First-principles data

[PBE] ZnCd3S2Se2 (I4/mmm): heat of formation = -0.4 eV atom⁻¹
[r2SCAN] ZrTiCaSrO6 (F-43m): heat of formation = -3.5 eV atom⁻¹
[PBEsol] In3B5As8 (Pm): heat of formation = 0.3 eV atom⁻¹
[LAK] potassium gold manganese fluoride K2AuMnF6 (Fm-3m) (remark: doubtful: it includes the strain energy of another functional's geometry): heat of formation = -2.6 eV atom⁻¹